Computed values

Within r2SCAN+rVV10, antipolar orthorhombic (Pbca) HfO2 with Er on 6.25% of the cation sites and compensating vacancies on 1.56% of the O sites (clamped to the polar phase's (001) plane at +2% biaxial strain, in its own lowest orientation, one quasi-random Hf30Er2O63 cell) is found to have a Bader charge of Er (average) of 2.22 e, a Bader charge of Hf (average) of 2.73 e and a Bader charge of O (average) of -1.37 e.